Simulation summary

low-density amorphous InGaZnO$_4$ (4.75 g/cm³), In atom (bonded to 4 O at 2.02 to 2.09 Å), no defects, quench #7; r²SCAN (remark: such values missed their lab check, which had only other elements; a learned potential made the glass); quadrupole coupling C_Q of ¹¹⁵In: 364 MHz; field-gradient asymmetry η: 0.10